Simulation summary

Task: estimate the r²SCAN result for TbBeGe (space group P63/mmc).
Answer: crystallographic density D_x 7.38 g/cm^3, decomposition energy ΔE_d (compound minus competing phases) -64 meV atom⁻¹ and Fermi-level density of states 0.40 per eV per atom

Q: What does r²SCAN give for tetragonal CaCo₂Cu₂ (space group I4/mmm, #139)?
A: The maximum magnetic moment on an individual atom is 1.83 Bohr magnetons, the μ_0M_s is 0.52 T, the Fermi-level spin polarization magnitude is 47 % and the energy of the lowest non-ferromagnetic order relative to the ferromagnetic state is 14 meV per magnetic atom.

Q: What does r2SCAN with independent particles and HSE06's gap, at 589 nm give for tetragonal La₂W₃O₁₂ (lanthanum(III) tungstate) (space group P4̄2₁m, #113) (gap: HSE06, wavelength: 589, thickness: 500)?
A: The refractive index at 589 nm (for photon energies below the direct gap) is 1.82 and the optical birefringence at λ = 589 nm (provided ħω is below the direct bandgap) is 0.024.

Task: estimate the HSE06 result for tetragonal PbCu₂GeS₄ (space group I4̄2m, #121).
Answer: net magnetic moment μ 0.00 μ_B/atom

Q: What does PBEsol give for tetragonal Hf₂Ta₂N₃ (space group I4/mmm, #139)?
A: The bulk modulus B_0 is 281 GPa.

Task: estimate the r²SCAN result for rhombohedral LiZnGaSi₃AsSe (space group R3̄m, #166).
Answer: crystallographic density D_x 3.84 g/cm^3, decomposition energy ΔE_d (compound minus competing phases) 81 meV atom⁻¹ and E_coh 3.57 eV atom⁻¹

Task: estimate the HSE06 result for tetragonal PtSe (space group P4₂/m, #84).
Answer: calculated band-gap energy 0.98 eV

Task: estimate the r²SCAN result for the (100) surface of Sc2O3 (space group Amm2).
Answer: γ_surf 0.89 J/m2